r²SCAN run on CaZrGeO5 (space group P-1) finished: electronic permittivity = 3.64, ionic permittivity = 12.3, refractive index = 1.91, birefringence = 0.094, reflectance below the gap = 0.097, electronic polarisability = 11.9 Å³ per formula unit
r2SCAN+U and HSE06 run on Ni4TiGeO8 (space group F-43m, No. 216) finished: electronic permittivity = 4.41, ionic permittivity = 4.93, refractive index = 2.10, birefringence = 0.000, reflectance below the gap = 0.126, electronic polarisability = 18.1 Å³ per formula unit
r²SCAN run on In2TeO6 (space group P321, No. 150) finished: electronic permittivity = 4.01, ionic permittivity = 7.43, refractive index = 2.00, birefringence = 0.050, reflectance below the gap = 0.112, electronic polarisability = 13.3 Å³ per formula unit
r2SCAN and r2SCAN+rVV10 run on HgCd2Te3 (space group Cmc21) finished: electronic permittivity = 8.72, ionic permittivity = 4.16, refractive index = 2.95, birefringence = 0.021, reflectance below the gap = 0.244, electronic polarisability = 35.8 Å³ per formula unit